DFT results

Rb3TcH8 in I-42m was studied in DFT (r2SCAN), where its band gap pressure coefficient equals 66.2 meV/GPa, its calculated change in band gap per unit volumetric strain equals -1.63 eV, its calculated slope of the minimum direct gap vs. ln(V/V0) equals -3.00 eV and its K equals 24.6 GPa. Within DFT (r2SCAN), Pd5ZnAl4 in P4/mmm is found to have a principal component of the electric field gradient at the zinc site of -0.50 ×10²¹ V/m², an asymmetry parameter of the electric field gradient at Zn of 0.00, an abs(CQ) for Zn of 1.48 MHz and a max. NQR freq. (Zn) of 0.443 MHz. SrSnSiO5 in C2/c was studied in r2SCAN shifted to the HSE06 gap, where its photon energy at which the direct absorption coefficient reaches 1 μm⁻¹ equals 5.68 eV, its calculated onset–gap separation (E_onset − E_gap) equals 0.62 eV, its photon energy at which the direct absorption coefficient reaches 10 μm⁻¹ equals 6.35 eV, its direct optical absorption coefficient α at λ = 589 nm equals 0.00 per μm and its maximum theoretical PV efficiency for a 0.5-micrometer-thick absorber (direct absorption only) equals 0.0 %. WFeCo2 in P4/mmm was studied in DFT (r2SCAN), where its mean Fe spin magnetic moment including the spin polarization it induces equals 1.95 μB. CoSn2F11 in Ibam was studied in r2SCAN+U, where its net magnetization equals 0.0 Bohr magnetons per atom. Ca3Ni2In3 in C2/m was studied in DFT (r2SCAN), where its electron occupation of the 3d subshell per nickel atom equals 9.0, its occupied Ni 3d band centre relative to EF equals -1.67 eV, its electron occupation of the 5s subshell per indium atom equals 1.5, its occupied In 5s band centre relative to EF equals -5.49 eV, its electron occupation of the 5p subshell per indium atom equals 2.7 and its occupied In 5p band centre relative to EF equals -1.97 eV. AgInPoSe in I212121 was studied in hybrid DFT (HSE06), where its calculated electronic band gap equals 0.5 eV. MgGaTe3 in P21/m was studied in r2SCAN+rVV10, where its abs(CQ) for Ga equals 15.6 MHz and its max. NQR freq. (Ga) equals 7.82 MHz. Sr2Eu2SbAsO in I4mm was studied in r2SCAN+rVV10, where its Fermi-level DOS projected onto Sr 4d orbitals (per eV per Sr atom) equals 0.030, its Fermi-level DOS projected onto Eu 5d orbitals (per eV per Eu atom) equals 0.035, its Fermi-level DOS projected onto Eu 4f orbitals (per eV per Eu atom) equals 0.17, its Fermi-level DOS projected onto Sb 5s orbitals (per eV per Sb atom) equals 0.001, its Fermi-level DOS projected onto Sb 5p orbitals (per eV per Sb atom) equals 0.004 and its Fermi-level DOS projected onto As 4s orbitals (per eV per As atom) equals 0.00. BaYCuTe2S in Cmcm was studied in r2SCAN+rVV10, where its stiffness matrix element C11 equals 91.0 GPa, its stiffness matrix element C12 equals 33.4 GPa, its stiffness matrix element C13 equals 23.2 GPa, its stiffness matrix element C22 equals 76.3 GPa, its stiffness matrix element C23 equals 34.3 GPa and its stiffness matrix element C33 equals 114 GPa. FeNiPd4 in Cmmm was studied in DFT (r2SCAN), where its principal component of the electric field gradient at the iron site equals -1.69 ×10²¹ V/m², its asymmetry parameter of the electric field gradient at Fe equals 0.17, its principal component of the electric field gradient at the nickel site equals -3.12 ×10²¹ V/m², its asymmetry parameter of the electric field gradient at Ni equals 0.23, its abs(CQ) for Ni equals 12.2 MHz and its max. NQR freq. (Ni) equals 6.17 MHz. Within r2SCAN shifted to the HSE06 gap, HfZrSi2O8 in I-4m2 is found to have a n(E ⊥ c) at 589 nm of 1.88 and a nc(589 nm) of 1.94.